Calculated properties

L10 FeCo in P4/mmm, no. 123 (at a pressure of 7.5 GPa) was studied in PBE, where its calculated electronic band gap equals 0.00 eV. In the lab, FeCo (phase not stated) at ambient pressure shows a band gap of 0 eV (metallic, no gap). cubic TaAlLaNaO6 in F-43m, no. 216 was studied in PBEsol, where its calculated electronic band gap equals 3.27 eV. monoclinic NiCo2Si6 in C2/m, no. 12 (Immm-ordered) was studied in PBE, where its calculated electronic band gap equals 0.00 eV. Within SCAN, orthorhombic Ti7Hf2 in Amm2, no. 38 (under uniaxial strain of +3% in the [100] direction) is found to have a calculated electronic band gap of 0.00 eV. Within r2SCAN, monoclinic TaLa2SbO8 in Cm, no. 8 is found to have a calculated electronic band gap of 3.78 eV. Within PBE0@PBE, CdGe2I6 in P-3m1 is found to have a calculated electronic band gap of 3.22 eV. tetragonal SnTl2GeCl6 in P4/mmm, no. 123 (at a pressure of 8 GPa) was studied in PBEsol, where its calculated electronic band gap equals 0.00 eV. NaCl-type SnSe ((001) plane strained biaxially by -1%) was studied in PBEsol, where its calculated electronic band gap equals 0.00 eV. In the lab, unstrained SnSe (B29, Pnma) shows a band gap of 0.88 eV.